DFT results

We ran PET-OMAD-S (machine-learned potential) on tetragonal Hf2Zr2TiN5 [I4mm] and found that its atomic volume is 11.2 Å³ per atom.
We ran PET-OMat-S (machine-learned potential) on trigonal HgCd2S2Se [P3m1] (-1.6% biaxial strain in the (0001) plane) and found that its atomic volume is 27.1 Å³ per atom.
We ran DFT (PBE) on tetragonal CoNi2Sn6 [I4/mmm] and found that its atomic volume is 20.5 Å³ per atom.
When hexagonal RbPb2PBr2 [P-6m2] (+2% biaxial strain in the (0001) plane) is calculated with DFT (PBE), the atomic volume is 34.4 Å³ per atom.